[r²SCAN] tetragonal Zr5FeAl2 (I4/mcm): net magnetic moment μ = 0.01 μ_B/atom
[r2SCAN+rVV10] monoclinic MgIn2Se4 (C2/m): calculated smallest direct gap = 1.73 eV
[r2SCAN+U] triclinic CoCrVO7 (P-1): volume = 12.5 Å³ per atom
[r2SCAN+rVV10] Ba2IrTaSe6 (R-3): shear modulus G = 22 GPa, E = 60 GPa
[DD-r2SCANH with spin-orbit coupling] orthorhombic Cs2Na2HfTe4 (C222): calculated E_gap = 3.51 eV
[r2SCAN+U fit to orders] YCrO4 (I41/amd): width of the magnon spectrum from mapping the energies of magnetic orders onto a spin model = 59 meV, Curie-Weiss temperature from energy mapping = 60 K, spin stiffness D (fit to magnetic orderings) = 89 meV Å²
[optB86b-vdW] rhombohedral PbO (R3m): net magnetic moment μ = 0.00 μ_B/atom
[r²SCAN] cubic Mg2VO4 (Fd-3m): volume = 10.3 Å³ per atom
[r²SCAN] orthorhombic CsZnBS3 (Ama2): volume = 24.6 Å³ per atom
[r²SCAN] rhombohedral Gd2CSe (R-3m): formation energy from the elements = -1.30 eV atom⁻¹
[r²SCAN] Mn3As2 (Pmc21): formation energy from the elements = -0.41 eV atom⁻¹
[r²SCAN] TaNi2 (I4/mmm): formation energy from the elements = -0.32 eV atom⁻¹